Calculated properties

compound & space group & system & functional & result & observed \\
\hline
LiSrVO4 & Pna21 & - & DFT (r2SCAN) & average volume per atom 13.6 Å3/atom & - \\
rhombohedral Rb3Mo2I9 & R3m, #160 & - & DFT (r2SCAN) & density ρ 4.52 g cm⁻³; E_coh per atom 2.73 eV atom⁻¹ & - \\
orthorhombic Li2SiAs2 & Ibam, #72 & - & DFT (r2SCAN) & computed band gap 0.71 eV & - \\
tetragonal Tl2MgSnTe4 & I-42m, #121 & - & HSEsol & average volume per atom 31.6 Å3/atom & - \\
monoclinic CsReBr4 & C2/c, #15 & - & r2SCAN+rVV10 & computed min. direct gap 1.67 eV & - \\
cubic CsLi2Sb & Fm-3m, #225 & - & DFT (r2SCAN) & formation energy from the elements -0.44 eV atom⁻¹ & - \\
monoclinic Na2ZnAl2O5 & C2/m, #12 & - & DFT (r2SCAN) & formation energy from the elements -2.53 eV atom⁻¹ & - \\
orthorhombic HfZrO4 (HZO) & Cmmm, #65 & - & DFT (r2SCAN) & average volume per atom 12.7 Å3/atom & - \\
orthorhombic YIr2B2 & Fddd, #70 & - & DFT (r2SCAN) & density ρ 11.29 g cm⁻³; E_coh per atom 6.99 eV atom⁻¹; D(E_F) 0.42 per eV per atom & - \\
orthorhombic Y4Mg2RuSi3 & Immm, #71 & spin-restricted & DFT (r2SCAN) & density ρ 4.47 g cm⁻³; E_coh per atom 4.62 eV atom⁻¹; D(E_F) 0.48 per eV per atom & - \\
trigonal BeBC & P-3m1, #164 & - & DFT-PBE & total magnetic moment per atom 0.00 μB per atom & - \\
B2 cesium chloride & - & - & DFT (r2SCAN) & electronic contribution to the dielectric constant from r2SCAN 2.72 & electronic permittivity 2.6 (table mostly at 300 K) \\
rhombohedral AgCuF6 & R-3, #148 & - & DFT (r2SCAN) & total magnetic moment per atom 0.00 μB per atom & - \\
tetragonal CsMnO2 & P41212, #92 & - & r2SCAN+U & formation energy from the elements -1.80 eV atom⁻¹ & - \\
YBiF6 & P-6 & - & DD-r2SCANH with spin-orbit coupling & energy by which the lowest direct gap exceeds the band gap with the DD-r2SCANH functional 0.44 eV & - \\
shandite Co3Sn2S2 & - & - & DFT-PBE & incompressibility 102 GPa & - \\